Simulation summary

A thin (010)-oriented layer of Ag₂Cu₂TeO₆ (about 9 Å thick (on the ordered crystal's own axes), with Zn for the outermost Cu) was studied in PBEsol, where its electron affinity equals 4.36 eV. A two-dimensional (2D) nanosheet of MoTe₂ (P6̄m2, hexagonal) (4 layers) was studied in LDA, where its hole mass (harmonic mean over directions) equals 0.664 m_e. Within HSE06, Ca₃Y₃AsP₂S₃ (Cm, monoclinic) is found to have a bulk modulus of 68 GPa. W₂Ru₄IrPt (Amm2, orthorhombic) was studied in LDA, where its density of states within about 0.4 eV of the Fermi level equals 0.561 states/eV per atom. Lead at the gallium position (PbGa) in LaGaAl (P6₃/mmc, hexagonal) (1 in 8) was studied in LDA, where its density of states within about 0.4 eV of the Fermi level equals 0.605 states/eV per atom. Within SCAN, the MgHgTe₂ (112̄0) surface (P3m1, trigonal) (9.2 Å film) is found to have an electron affinity of 4.05 eV. Within r2SCAN, L12 ScAl3 (Pm-3m) is found to have a density of states within about 0.4 eV of the Fermi level of 0.306 states/eV per atom. Within r2SCAN, a neutral tin antisite on the silicon site (SnSi) (site 2 of 3) in SnSi₃ (C2/m, monoclinic) (32-atom cell) is found to have a mean outward shift of the defect site's first shell of neighbours of 0.155 Å and a largest shift of a host atom of 0.204 Å. Within LDA, the YbZnPb (101̄0) surface (P6₃mc, hexagonal) (12.2 Å film) (remark: doubtful) is found to have a density of states within about 0.2 eV of the Fermi level of 0.438 states/eV per atom. 2H-MoS2 (P63/mmc) was studied in PBEsol+DMFT, where its largest lasting moment of a d shell in the paramagnet equals 0.000 μB and its largest instantaneous moment of a d shell equals 1.725 μB. Within MACE-MPA-0 (machine-learned potential), MgCd₃Se₃Te (P3m1, trigonal) is found to have an elastic constant C44 of 11.41 GPa, a Poisson's ratio (Hill average) of 0.345, a longitudinal speed of sound in a polycrystal of 3.400 km/s, a transverse speed of sound in a polycrystal of 1.652 km/s and an elastic Debye temperature of 175.5 K. the U₂Co₃Si (101̄0) surface (P6₃/mmc, hexagonal) (13.1 Å film) was studied in optPBE-vdW (remark: doubtful: it includes the strain energy of another functional's geometry), where its surface energy equals 2.23 J/m2. Pb₈Se₅STe₂ (F222, orthorhombic) was studied in PET-OMat-S (machine-learned potential) (remark: doubtful: the cell's symmetry or starting geometry may have kept it from a lower structure), where its energy of mixing from Pb4Se3Te and Pb4S3Te in the Fmmm structure equals 3.396 meV/atom. A neutral vacant hafnium site (VHf) (8-fold site) in Hf₃Rh₄In (R3̄m, rhombohedral) (32-atom cell) was studied in HSE06, where its density of states within about 0.4 eV of the Fermi level equals 0.548 states/eV per atom. Within r2SCAN, the La₂FeAlO₆ (100) surface (I4/m, tetragonal) (5.4 Å film) (remark: not the ground state) is found to have an electron affinity of 3.49 eV. TiNb2Ru3 (P-3m1) was studied in HSE06 (remark: doubtful: it includes the strain energy of another functional's geometry), where its formation energy equals -0.53 eV/atom. Within PET-OMat-S (machine-learned potential), cadmium at the silver position (CdAg) in Pd₆AgSb (P4/mmm, tetragonal) (1 in 4) is found to have a substitution energy of -0.89 eV. Y₆AsPSb₄ (Cmmm, orthorhombic) was studied in LDA, where its density of states within about 0.4 eV of the Fermi level equals 0.137 states/eV per atom and its energy of mixing from Y3PSb2 and Y3AsSb2 in the I4/mmm structure equals 0.710 meV/atom. A neutral vacant magnesium site (VMg) in MgAgF₄ (P2₁/c, monoclinic) (24-atom cell) was studied in rev-vdW-DF2 (remark: doubtful: the average over energy may be far from the value at the Fermi level itself, and can even change the other way), where its density of states within about 0.4 eV of the Fermi level equals 0.331 states/eV per atom. Experiment gives ZnO (P63mc) an ionisation energy of 7.3 eV (n-type, depends on adsorbed gases). the ZnO (100) surface (Pnma, orthorhombic) (14.2 Å film) was studied in HSE06, where its ionization potential equals 6.75 eV. the ZrPdGe (001) surface (Pnma, orthorhombic) (11.5 Å film) was studied in HSE06, where its calculated band gap equals 0.00 eV. Ti₂NbWCo₂ (I4/mmm, tetragonal) was studied in HSEsol (remark: doubtful: it includes the strain energy of another functional's geometry), where its energy of mixing from Ti3WCo2 and Nb3WCo2 in the P4/mmm structure equals 107.1 meV/atom. Hf substituting for Ca in CaPtPdIn (F-43m) (1 in 8) was studied in r2SCAN, where its lattice constant a equals 6.711 Å, its mean distance from the doped site to its 8 nearest neighbours equals 2.735 Å and its change in volume per atom equals -0.179 %. A neutral native selenium interstitial (Seᵢ) in TaW₃SSe₇ (Pm, monoclinic) (24-atom cell, from the pure elements) was studied in HSE06 (remark: doubtful: it includes the strain energy of another functional's geometry), where its formation energy equals 3.03 eV.